DFT results

At the r2SCAN+U level, La2 Mn1 Nb1 O6 (P21/c) shows a calculated E_g (direct) of 0.59 eV.
At the HSE06 level, As2 Na2 Ra1 (I4/mmm) shows a calculated E_g (direct) of 0.49 eV, a crystallographic density D_x of 4.99 g/cm³ and a decomposition energy ΔE_d (compound minus competing phases) of 6 meV per atom.
According to PBE, Cs2SrV4O12 (P4/mmm) has a calculated E_g (direct) of 2.62 eV.
At the HSE06 level, Au3 Rb5 S4 (C2) shows a calculated E_g (direct) of 3.36 eV.